Simulation summary

ZrMo6S8 (space group R-3) by r2SCAN meta-GGA -> electron density-of-states effective mass 2.8 m0, CB effective density of states at 300 K 1.2e+20 cm⁻³, energy separation to the next conduction band 0.00 eV, effective mass (holes) 0.84 m0, m_h* (DOS) 3.9 m0, 300 K effective density of valence-band states N_V 2e+20 cm⁻³
2H-LiNbS2 by r2SCAN meta-GGA -> electron density-of-states effective mass 2.0 m0, CB effective density of states at 300 K 7.2e+19 cm⁻³, energy separation to the next conduction band 0.45 eV, effective mass (holes) 0.58 m0, m_h* (DOS) 0.58 m0, 300 K effective density of valence-band states N_V 1.1e+19 cm⁻³
CoMn3O8 (space group R-3m) by r²SCAN+U -> electron density-of-states effective mass 2.2 m0, CB effective density of states at 300 K 8.3e+19 cm⁻³, separation between the lowest conduction band and the next one of the same spin 0.84 eV, energy distance to the bottom of the conduction band of opposite spin 0.26 eV, effective mass (holes) 6.3 m0, m_h* (DOS) 14 m0
Sr5SiSb2 (space group Pnma) by r²SCAN+rVV10 -> electron density-of-states effective mass 0.92 m0, CB effective density of states at 300 K 2.2e+19 cm⁻³, energy separation to the next conduction band 0.03 eV, effective mass (holes) 1.5 m0, m_h* (DOS) 2.3 m0, 300 K effective density of valence-band states N_V 8.8e+19 cm⁻³
Ba3Br2F4 (space group I4/mmm) by r2SCAN meta-GGA -> electron density-of-states effective mass 0.68 m0, CB effective density of states at 300 K 1.4e+19 cm⁻³, energy separation to the next conduction band 0.13 eV, effective mass (holes) 2.4 m0, m_h* (DOS) 6.3 m0, 300 K effective density of valence-band states N_V 4e+20 cm⁻³
C12H14Cl2N2OS (space group P-1) by r²SCAN+rVV10 -> electron density-of-states effective mass 7.8 m0, CB effective density of states at 300 K 5.4e+20 cm⁻³, energy separation to the next conduction band 0.02 eV, effective mass (holes) 13 m0, m_h* (DOS) 7.8 m0, 300 K effective density of valence-band states N_V 5.5e+20 cm⁻³
C12H14Br2N2Zn (space group C2/c) by r²SCAN+rVV10 -> electron density-of-states effective mass 3.9 m0, CB effective density of states at 300 K 1.9e+20 cm⁻³, energy separation to the next conduction band 0.00 eV, effective mass (holes) 4.4 m0, m_h* (DOS) 6.8 m0, 300 K effective density of valence-band states N_V 4.5e+20 cm⁻³
stannite CuZn2GaSe4 (space group I-42m) by r2SCAN meta-GGA -> electron density-of-states effective mass 0.11 m0, CB effective density of states at 300 K 9.3e+17 cm⁻³, energy separation to the next conduction band 1.44 eV, effective mass (holes) 0.81 m0, m_h* (DOS) 1.1 m0, 300 K effective density of valence-band states N_V 2.8e+19 cm⁻³
Rb2Ga2O(OH)6 (space group Aea2) by r2SCAN meta-GGA -> electron density-of-states effective mass 0.45 m0, CB effective density of states at 300 K 7.6e+18 cm⁻³, energy separation to the next conduction band 1.38 eV, effective mass (holes) 18 m0, m_h* (DOS) 23 m0, 300 K effective density of valence-band states N_V 2.7e+21 cm⁻³
C12H14MnN4O14 (space group P-1) by r²SCAN+U+rVV10 -> electron density-of-states effective mass 2.5 m0, CB effective density of states at 300 K 1e+20 cm⁻³, separation between the lowest conduction band and the next one of the same spin 0.23 eV, energy distance to the bottom of the conduction band of opposite spin 0.04 eV, effective mass (holes) 28 m0, m_h* (DOS) 11 m0
RbAg2TaS4 (space group Ama2) by r²SCAN+rVV10 -> electron density-of-states effective mass 3.0 m0, CB effective density of states at 300 K 1.3e+20 cm⁻³, energy separation to the next conduction band 0.00 eV, effective mass (holes) 1.9 m0, m_h* (DOS) 5.3 m0, 300 K effective density of valence-band states N_V 3.1e+20 cm⁻³
KCaAs (space group P4/nmm) by r²SCAN+rVV10 -> electron density-of-states effective mass 0.28 m0, CB effective density of states at 300 K 3.8e+18 cm⁻³, energy separation to the next conduction band 1.01 eV, effective mass (holes) 4.0 m0, m_h* (DOS) 14 m0, 300 K effective density of valence-band states N_V 1.3e+21 cm⁻³
TlRhMo2O8 (space group P-3m1) by r2SCAN meta-GGA -> electron density-of-states effective mass 14 m0, CB effective density of states at 300 K 1.3e+21 cm⁻³, energy separation to the next conduction band 0.06 eV, effective mass (holes) 2.7 m0, m_h* (DOS) 9.0 m0, 300 K effective density of valence-band states N_V 6.8e+20 cm⁻³
Rb4Mo5O15(SeO3)2·2H2O (space group C2) by r2SCAN meta-GGA -> electron density-of-states effective mass 12 m0, CB effective density of states at 300 K 9.9e+20 cm⁻³, energy separation to the next conduction band 0.06 eV, effective mass (holes) 27 m0, m_h* (DOS) 11 m0, 300 K effective density of valence-band states N_V 9.4e+20 cm⁻³
Pr2Si2O7 (space group P2_1/c) by r2SCAN meta-GGA -> electron density-of-states effective mass 0.84 m0, CB effective density of states at 300 K 1.9e+19 cm⁻³, energy separation to the next conduction band 0.08 eV, effective mass (holes) 8.8 m0, m_h* (DOS) 12 m0, 300 K effective density of valence-band states N_V 1e+21 cm⁻³
LaBiO3 (space group C2/c) by r2SCAN meta-GGA -> electron density-of-states effective mass 1.1 m0, CB effective density of states at 300 K 3.1e+19 cm⁻³, energy separation to the next conduction band 0.54 eV, effective mass (holes) 5.8 m0, m_h* (DOS) 13 m0, 300 K effective density of valence-band states N_V 1.2e+21 cm⁻³
Ca2ScInO5 (space group Cmc2_1) by r2SCAN meta-GGA -> electron density-of-states effective mass 0.42 m0, CB effective density of states at 300 K 6.7e+18 cm⁻³, energy separation to the next conduction band 0.90 eV, effective mass (holes) 2.5 m0, m_h* (DOS) 7.3 m0, 300 K effective density of valence-band states N_V 4.9e+20 cm⁻³
Li2BaAsP (space group I4mm) by r2SCAN meta-GGA -> electron density-of-states effective mass 0.88 m0, CB effective density of states at 300 K 2.1e+19 cm⁻³, energy separation to the next conduction band 4.05 eV, effective mass (holes) 0.52 m0, m_h* (DOS) 1.7 m0, 300 K effective density of valence-band states N_V 5.7e+19 cm⁻³
KGaHfCl6 (space group P-31c) by r²SCAN+rVV10 -> electron density-of-states effective mass 2.9 m0, CB effective density of states at 300 K 1.3e+20 cm⁻³, energy separation to the next conduction band 0.21 eV, effective mass (holes) 0.84 m0, m_h* (DOS) 0.82 m0, 300 K effective density of valence-band states N_V 1.9e+19 cm⁻³
TlTiHF6 (space group P1) by r2SCAN meta-GGA -> electron density-of-states effective mass 39 m0, CB effective density of states at 300 K 6e+21 cm⁻³, energy separation to the next conduction band 0.15 eV, effective mass (holes) 2.2 m0, m_h* (DOS) 2.4 m0, 300 K effective density of valence-band states N_V 9.2e+19 cm⁻³
KNpTiO5 (space group C2/c) by r2SCAN meta-GGA -> electron density-of-states effective mass 3.6 m0, CB effective density of states at 300 K 1.7e+20 cm⁻³, separation between the lowest conduction band and the next one of the same spin 0.13 eV, energy distance to the bottom of the conduction band of opposite spin 0.68 eV, effective mass (holes) 6.3 m0, m_h* (DOS) 5.3 m0
Ca3Ni2Si4O14 (space group C2/c) by r²SCAN+U -> electron density-of-states effective mass 7.9 m0, CB effective density of states at 300 K 5.6e+20 cm⁻³, separation between the lowest conduction band and the next one of the same spin 0.00 eV, energy distance to the bottom of the conduction band of opposite spin 1.58 eV, effective mass (holes) 12 m0, m_h* (DOS) 9.4 m0
Pb4CmF11 (space group R3m) by r2SCAN meta-GGA -> electron density-of-states effective mass 13 m0, CB effective density of states at 300 K 1.2e+21 cm⁻³, separation between the lowest conduction band and the next one of the same spin 0.00 eV, energy distance to the bottom of the conduction band of opposite spin 0.04 eV, effective mass (holes) 17 m0, m_h* (DOS) 7.5 m0
Sr2AgTcO6 (space group P21/c) by r2SCAN meta-GGA -> electron density-of-states effective mass 1.8 m0, CB effective density of states at 300 K 5.9e+19 cm⁻³, energy separation to the next conduction band 0.04 eV, effective mass (holes) 0.79 m0, m_h* (DOS) 1.3 m0, 300 K effective density of valence-band states N_V 3.8e+19 cm⁻³
RbGaAs2O7 (space group P-1) by r2SCAN meta-GGA -> electron density-of-states effective mass 0.44 m0, CB effective density of states at 300 K 7.3e+18 cm⁻³, energy separation to the next conduction band 1.90 eV, effective mass (holes) 7.8 m0, m_h* (DOS) 7.7 m0, 300 K effective density of valence-band states N_V 5.4e+20 cm⁻³
CsNa2Li4B7O14 (space group P-1) by r2SCAN meta-GGA -> electron density-of-states effective mass 0.70 m0, CB effective density of states at 300 K 1.5e+19 cm⁻³, energy separation to the next conduction band 1.19 eV, effective mass (holes) 17 m0, m_h* (DOS) 15 m0, 300 K effective density of valence-band states N_V 1.5e+21 cm⁻³
C18H10Ca2CuO14 (space group P-1) by r²SCAN+rVV10 -> electron density-of-states effective mass 15 m0, CB effective density of states at 300 K 1.4e+21 cm⁻³, separation between the lowest conduction band and the next one of the same spin 1.22 eV, energy distance to the bottom of the conduction band of opposite spin 1.22 eV, effective mass (holes) 21 m0, m_h* (DOS) 8.6 m0
Rb2PdI3Br (space group Amm2) by r²SCAN+rVV10 -> electron density-of-states effective mass 1.0 m0, CB effective density of states at 300 K 2.6e+19 cm⁻³, energy separation to the next conduction band 3.80 eV, effective mass (holes) 1.6 m0, m_h* (DOS) 2.6 m0, 300 K effective density of valence-band states N_V 1e+20 cm⁻³
Ba2YTaO6 (space group I4/m) by r2SCAN meta-GGA -> electron density-of-states effective mass 2.3 m0, CB effective density of states at 300 K 8.7e+19 cm⁻³, energy separation to the next conduction band 0.00 eV, effective mass (holes) 2.6 m0, m_h* (DOS) 11 m0, 300 K effective density of valence-band states N_V 9e+20 cm⁻³
NaRuO2F2 (space group P2_1/c) by r2SCAN meta-GGA -> electron density-of-states effective mass 4.0 m0, CB effective density of states at 300 K 2e+20 cm⁻³, separation between the lowest conduction band and the next one of the same spin 0.12 eV, effective mass (holes) 2.2 m0, m_h* (DOS) 8.6 m0, 300 K effective density of valence-band states N_V 6.4e+20 cm⁻³
NaTa3O8 (space group Ibam) by r2SCAN meta-GGA -> electron density-of-states effective mass 1.4 m0, CB effective density of states at 300 K 4.2e+19 cm⁻³, energy separation to the next conduction band 0.85 eV, effective mass (holes) 1.4 m0, m_h* (DOS) 2.5 m0, 300 K effective density of valence-band states N_V 1e+20 cm⁻³
Ag2HgSF2 (space group Cmcm) by r2SCAN meta-GGA -> electron density-of-states effective mass 0.43 m0, CB effective density of states at 300 K 7.1e+18 cm⁻³, energy separation to the next conduction band 1.68 eV, effective mass (holes) 1.8 m0, m_h* (DOS) 2.4 m0, 300 K effective density of valence-band states N_V 9.2e+19 cm⁻³